{"formula": "Br₄PbTl₂", "sg": "C2/m", "case": "-3.6% uniaxial strain along [100]", "xc": "DD-r2SCANH", "remark": "doubtful: the cell may not be fully relaxed", "calculated electronic band gap [eV]": 3.56}
{"formula": "C₁₇H₂₂B₁₀", "sg": "P1̄", "case": "at 0.5 GPa", "xc": "DD-RSH-CAM", "calculated electronic band gap [eV]": 3.64}